Computed values

1. tetragonal InNi6V (P4/mmm): PET-OMat-S (machine-learned potential) bulk modulus 179 GPa
2. Mg3Mn2HgTe6 (P3m1): MACE-MPA-0 (machine-learned potential) (remark: not the ground state) bulk modulus 37 GPa
3. trigonal Al2AuAgO4 (P-3m1), superlattice, 2/2 stacking: DFT-PBEsol bulk modulus 181 GPa
4. trigonal Mg2SrH6 (P-31m): DFT-PBEsol bulk modulus 38 GPa
5. orthorhombic SnGaAg2Sr (Imm2): DFT (r2SCAN) bulk modulus 58 GPa
6. orthorhombic ZnSn3O4 (Amm2): MACE-MPA-0+D3(BJ) (machine-learned potential) bulk modulus 39 GPa
7. MnCrAl (P4/nmm): DFT-PBEsol bulk modulus 211 GPa
8. orthorhombic AlInY2 (Amm2): DFT-PBEsol bulk modulus 64 GPa
9. orthorhombic CoTiSi (Pnma): DFT-PBEsol bulk modulus 197 GPa
10. VCr (Pm-3m): DFT-PBEsol bulk modulus 241 GPa
11. monoclinic YClI2 (C2/m): rVV10 bulk modulus 11 GPa
12. tetragonal PtPd2Sc3 (P4/mmm): hybrid DFT (HSE06) bulk modulus 126 GPa